DFT results

Compound & Symmetry & Case & Theory & Remark & Result \\
\hline
Sn₃AlNiCe & Cmcm, No. 63 & - & optB88-vdW+SOC & - & calculated band-gap energy 0.00 eV \\
CoMo₂ & I4/mcm, No. 140 & - & BLYP & - & density of states within about 0.2 eV of the Fermi energy 1.110 states/eV per atom \\
MnScCl₅ & C2/c, No. 15 & - & DFT-r2SCAN & doubtful & effective mass of electrons 2.05 m_e \\
AlCoLa₂O₆ & R-3, No. 148 & - & TASK & - & effective mass of electrons 1.40 m_e \\
BaLuTe2F & P4/mmm & - & WC & - & average volume per atom 29.8 Å3/atom \\
SnMg₆O₈ & Fm-3m, No. 225 & (001) biaxial strain, ε = +1.5% & DFT-PBEsol & - & effective mass of electrons 0.33 m_e \\
Au₆BBi₂ & Fm-3m, No. 225 & - & TM & - & ΔEf 0.17 eV atom⁻¹ \\
Hf5Se4 & I4/m & - & PET-OMat-S (machine-learned potential) & - & polycrystalline shear modulus in the Voigt-Reuss-Hill approximation 47.02 GPa; isotropic Young's modulus in the Voigt–Reuss–Hill (VRH) scheme 119.9 GPa; elastic stiffness coefficient c11 134.0 GPa; elastic stiffness coefficient c12 63.24 GPa; elastic stiffness coefficient c13 62.51 GPa; elastic stiffness coefficient c33 157.5 GPa \\